At the B3LYP-D4/C-PCM level, TS3 (aq.) for breaking the V-O bond of cluster VO(OH)$_2$-OVO(OH)$_2$ (modelling V$_2$O$_5$) with H$_2$O$_2$, its O-O bond intact (3 further explicit waters, etchant at 1 mol/L, a path on which the metal first binds the new group; at this point: H transfer) shows a V-O distance (bond to the leaving group) of 1.807 Å and a magnitude of the imaginary frequency of 99 cm-1.